First-principles data

1. Cs3Na3As2 (R-3m): r2SCAN-L calculated E_gap 0.47 eV
2. CeCoGe3 (I4mm), (100) surface, 6.4 Å film: DFT-r2SCAN (remark: doubtful: the cell isn't fully relaxed) DOS near EF (about ±0.2 eV) 0.578 states/eV per atom, spin polarization near EF 32.76 %, maximum site-projected spin moment 0.971 μB
3. CuHg₂GaSe₄ (I4̄2m), antimony at the mercury position, 1 out of 8: DFT-r2SCAN lattice constant a 5.833 Å, unit cell dimension c 12.21 Å, mean distance between the dopant and its 4 nearest neighbours 2.808 Å, relative change in volume per atom 1.938 %
4. (110)-oriented Pt₃Ni surface (Pmmm), film thickness 4.4 Å: HSE12 DOS near EF (about ±0.2 eV) 0.395 states/eV per atom, maximum site-projected spin moment 1.626 μB
5. Zr₅Sn₃S (P6₃/mcm), neutral zirconium on the tin site, vs. pure elements, 36 atoms/cell: DFT-r2SCAN energy of formation 2.47 eV
6. MgIn₂GeO₆ (R3), phosphorus at the oxygen position (site 2 of 2), 1 out of 24: DFT-HSE06 lattice constant a 5.311 Å, unit cell dimension c 14.08 Å, mean distance between the dopant and its 4 nearest neighbours 2.388 Å, relative change in volume per atom 4.370 %
7. VSn₃S₃Se₅ (Pm), atomically thin sheet, 2-layer stack: optPBE-vdW net spin moment 0.06 Bohr magnetons per atom
8. Y₂AgGa₉ (P4/mmm), neutral interstitial hydrogen, 24-atom simulation cell: DFT-r2SCAN DOS near EF (about ±0.4 eV) 0.314 states/eV per atom
9. CaY2Cu (P4/mmm): DFT-HSE06 DOS near EF (about ±0.4 eV) 0.753 states/eV per atom
10. (100)-oriented Zr₂Ag₃ surface (P4/nmm), film thickness 7.0 Å: DFT-HSE06 DOS near EF (about ±0.2 eV) 0.633 states/eV per atom
11. CsMg₄PAs₂ (P4/mmm), neutral phosphorus interstitial, 32-atom simulation cell: DFT-r2SCAN calculated largest energy gap near the Fermi level 1.175 eV, calculated energy gap between occupied and unoccupied states 0.000 eV
12. As₄Se₃O₄ (Amm2): SevenNet-l3i5 (machine-learned potential) (remark: doubtful: it relaxed to a cell whose proportions differ from the given one's by over 8%) max. Γ phonon freq. (computed cell) 523.2 1/cm
13. Sr2Sn2Se3S (Cm): MN15 (remark: doubtful: it includes the strain energy of another functional's geometry) energy of mixing ΔE_mix (reference states: SrSnS₂ and SrSnSe₂, both in space group Cm) -6.087 meV atom⁻¹
14. Sr₂HfPtO₆ (C2/m), neutral vacant oxygen site (4-fold site), vs. pure elements, 30 atoms/cell: DFT-HSE06 (remark: doubtful: it includes the strain energy of another functional's geometry) energy of formation 3.19 eV
15. Ti2Ni2Zn3 (R-3m), (0001) surface, 12.4 Å film: DFT (LDA) calculated E_gap 0.00 eV
16. B2 PdAl (Pm-3m), Sb substituting for Pd, 1 in 16: DFT-r2SCAN DOS near EF (about ±0.4 eV) 0.270 states/eV per atom
17. HfNb2TiO8 (Imm2): MACE-MPA-0 (machine-learned potential) (remark: without LO-TO splitting) highest phonon wavenumber at q = 0 (without LO–TO splitting) 608 1/cm
18. Nb₄Sn₃ (I4/mmm): rev-vdW-DF2 DOS near EF (about ±0.4 eV) 0.590 states/eV per atom
19. (001)-oriented Sr₃Rh₄Zn₂ surface (C2/m), film thickness 8.3 Å: DFT-PBEsol DOS near EF (about ±0.2 eV) 1.013 states/eV per atom
20. GaAlNAs (Cm): DFT-PBEsol lattice constant a 13.38 Å, b lattice parameter 3.557 Å, unit cell dimension c 8.469 Å
21. γ-trititanium pentaoxide, tungsten at the titanium position (site 1 of 2), doped with 4.17% tungsten: DFT-r2SCAN (remark: doubtful: a missing or small moment may come from starting with too little spin, or none) DOS near EF (about ±0.4 eV) 0.621 states/eV per atom
22. Ca₂NiO₄ (Fd3̄m): MACE-MPA-0 (machine-learned potential) K0 103 GPa
23. BaPdAuGe₂ (Cmme), strontium at the barium position, 1 out of 6: rev-vdW-DF2 (remark: doubtful: it includes the strain energy of another functional's geometry) substitution energy E_sub 0.00 eV
24. YScZn₆ (P4/mmm), neutral vacant zinc site (next to 2 Sc, 4 Y and 8 Zn), 32-atom simulation cell: r2SCAN+SOC DOS near EF (about ±0.4 eV) 0.305 states/eV per atom